Calculated properties

When Gd5As2O10I [C2/m] (at 300 K) is calculated with r2SCAN meta-GGA, the phonon frequency below which 50% of the heat is carried is 49 cm^-1 and the phonon frequency below which 90% of the heat is carried is 319 cm^-1.